We ran r2SCAN meta-GGA on a platinum substitutional on gold (12-fold site) in Au6Ag (P4/mmm) (substitution level 1/24) and found that its a is 4.016 Å, its unit-cell edge length c is 8.129 Å, its ⟨d⟩ from the doped site to its 12 NNs is 2.878 Å and its lattice volume change on a per-atom basis is -0.441 %. When neutral antisite palladium on the ruthenium sublattice in RuPt4Pd (P4/mmm) (54-atom supercell, elemental reference states) is calculated with DFT (PBEsol), the formation enthalpy is 0.13 eV. We ran PBEsol+DMFT on an antimony substitutional on titanium in Ba2ZrTiO6 (Fm-3m) (substitution level 1/4) and found that its largest paramagnetic-state d-shell local moment at long times is 0.230 μ_B and its instantaneous d-shell moment (maximum over sites) is 1.198 μ_B. When Al substituting for Cd in Mg2CdZnSe4 (P3m1) (1 in 4) is calculated with DFT (PBEsol), the substitution energy is 0.50 eV. We ran r2SCAN+SOC on YPtPdIn (F-43m) and found that its density of states N(E) averaged over approximately EF ± 0.2 eV is 0.466 states/eV per atom and its average Fermi velocity is 7.002 10⁵ m/s. When a (001)-oriented surface of marcasite-type RuN2 (t_film = 5.3 Å) is calculated with r2SCAN meta-GGA, the density of states N(E) averaged over approximately EF ± 0.2 eV is 0.188 states/eV per atom. We ran DFT (PBEsol) on K4AuCuP2 (C2/m) (remark: doubtful) and found that its directionally averaged hole effective mass (harmonic mean) is 1.730 m₀. We ran HSE06 hybrid DFT on a (10-10)-oriented surface of Rh2Pd7 (P-31m) (t_film = 16.3 Å) and found that its calculated band gap is 0.00 eV. We ran r2SCAN+rVV10 on KY2MnO5 (Immm) and found that its density of states N(E) averaged over approximately EF ± 0.4 eV is 0.167 states/eV per atom, its spin polarization near the Fermi level is 100 % and its maximum atom-resolved spin moment is 3.392 μ_B. We ran r2SCAN meta-GGA on a ruthenium substitutional on antimony in permingeatite (Cu3SbSe4) (substitution level 1/4) and found that its density of states N(E) averaged over approximately EF ± 0.4 eV is 0.374 states/eV per atom. We ran HSE06 hybrid DFT on ThPtIn (P-62m) and found that its density of states N(E) averaged over approximately EF ± 0.2 eV is 0.326 states/eV per atom. We ran mTASK on NaBa2O6At (Fm-3m) and found that its CBM effective mass is 0.67 m₀. We ran r2SCAN meta-GGA on a (111)-oriented surface of antifluorite K2Po (t_film = 4.8 Å) and found that its CBM depth below vacuum is 1.36 eV. When HfTi3Al2 (P-3m1) is calculated with r2SCAN+SOC, the density of states N(E) averaged over approximately EF ± 0.4 eV is 0.925 states/eV per atom. We ran HSE06 hybrid DFT on a (11-20)-oriented surface of KZnP (P-6m2) (t_film = 10.1 Å) and found that its IP is 3.90 eV. When the (110) surface of SrPbSe2 (P4/mmm) (15.4 Å film) is calculated with r2SCAN meta-GGA (remark: doubtful), the surface energy σ is 0.24 J/m^2. We ran optB88-vdW on neutral antisite gallium on the platinum sublattice in Pt3GaO8 (R-3m) (24 atoms/cell) and found that its density of states N(E) averaged over approximately EF ± 0.4 eV is 0.657 states/eV per atom. When SrScAgSSe2 (Cmcm) is calculated with DFT (PBEsol), the lowest zone-center optical phonon frequency (negative if imaginary) is 41.06 cm-1. We ran DFT (PBEsol) on Co6ZnCd2Si3 (Cmmm) (remark: doubtful: it relaxed to a cell whose proportions differ from the given one's by over 8%) and found that its enthalpy of formation is -0.32 eV per atom. When a nickel substitutional on vanadium in scheelite-type YVO4 (with 10% nickel) is calculated with GAM (remark: doubtful: the cells may be in different spin or electronic states, so their differences needn't come from the stated change), the total spin magnetic moment of the cell is 2.999 μ_B and the maximum atom-resolved spin moment is 1.341 μ_B. We ran DFT-LDA on YPt2Ge2 (P4/nmm) (remark: doubtful: it includes the strain energy of another functional's geometry) and found that its enthalpy of formation is -0.91 eV per atom. We ran r2SCAN meta-GGA on the (100) surface of SnS (P4/nmm) (10.4 Å film) and found that its surface energy σ is 0.25 J/m^2. When the neutral selenium vacancy (site 2 of 3) in Ba2Se3S (P1) (36 atoms/cell) is calculated with HSE06 hybrid DFT, the calculated largest gap near EF is 1.955 eV and the calculated electronic gap between occupied and empty levels is 1.955 eV. We ran DFT (PBEsol) on a (100)-oriented surface of BaCuSn (P4/nmm) (t_film = 4.7 Å) and found that its workfunction is 2.76 eV.